Simulation summary

crystal, space group, method, result, measured
Os2 Rh2 W1, "Cmcm, no. 63", r2SCAN meta-GGA, density ρ 18.08 g cm⁻³; energy of cohesion 7.12 eV/atom; density of states at the Fermi level 0.57 per eV per atom, -
β-Sn, I41/amd, DFT (PBE), density ρ 6.94 g cm⁻³; energy relative to the most stable decomposition products 41 meV/atom; energy of cohesion 3.13 eV/atom; density of states at the Fermi level 0.49 per eV per atom, "density 7.28 g/cm³ (body-centred tetragonal), cohesive energy 301.2 kJ/mol (sublimation enthalpy at 298 K)"
niobium monoboride, "Pnma, no. 62", r2SCAN meta-GGA, density ρ 7.53 g cm⁻³; energy relative to the most stable decomposition products 5 meV/atom; energy of cohesion 7.16 eV/atom; density of states at the Fermi level 0.20 per eV per atom, "NbB (Bf, orthorhombic, Cmcm): density 7.6 g/cm³"
Lu2 Mn3 Se6, "C222, no. 21", r2SCAN+rVV10, density ρ 6.03 g cm⁻³; energy relative to the most stable decomposition products 109 meV/atom; energy of cohesion 4.60 eV/atom, -